Calculated properties

TM run on Zr3Ta2AlC2 [P3m1, #156], V_Ta (q = 0) (site 1 of 2), 32-atom supercell finished: density of states N(E) averaged over approximately EF ± 0.4 eV = 0.588 states/eV per atom
HSE06 run on IrGe4 [P3121, #152], Sn_Ge (site 2 of 3), substituted fraction x = 1/24 finished: density of states N(E) averaged over approximately EF ± 0.4 eV = 0.170 states/eV per atom